First-principles data

| crystal | space group | case | functional | remark | result |
|---|---|---|---|---|---|
| monoclinic Hg2Cd2STe3 | Cm | Te-site As (site 1 of 3), 16.7% As-doped | r2SCAN | - | calculated gap between filled and empty levels 0.000 eV |
| hexagonal AuHf4C2P | P-6m2 | - | PBEsol | - | volume 15.4 Å³/atom |
| orthorhombic PtMoTi3 | Cmcm | - | HSE06 | doubtful: it includes the strain energy of another functional's geometry | energy of formation -0.59 eV/atom |
| cubic Cu4AlTa | F-43m | - | PET-OMat-S (machine-learned potential) | - | Poisson's ratio (Hill average) 0.386; longitudinal speed of sound in a polycrystal 4.697 km/s; transverse speed of sound in a polycrystal 2.025 km/s; elastic Debye temperature 286.7 K |